Computed values

RPBE ΔSCF on r2SCAN+rVV10 geometries run on pristine Pt(111), surface Pt atom (bonded to 9 Pt, and to O of the adsorbate; 0.1 Å above the adsorbate-free surface's top heavy atom) beside intact adsorbed MoO2Cl2, areal coverage of 0.94 per square nanometer (remark: its lab check passed, but had no case like this; partly dissociated, with a bond stretched by over 18%) finished: core-level Pt 4f7/2 binding energy (from the Fermi level, calibrated to one measured line) = 71.18 eV, core-level Pt 4f7/2 binding-energy shift (relative to the substrate's own line) = 0.12 eV